DFT results

## In₂GaAlN₄ (Cm, monoclinic), (001) plane strained biaxially by +1%
HSE06@PBE results
calculated band gap E_g: 1.68 eV

## HfSn₃O₈ (P2/m, monoclinic), (001) plane strained biaxially by +2.4%
DFT (PBE) results
electron effective mass: 0.20 m0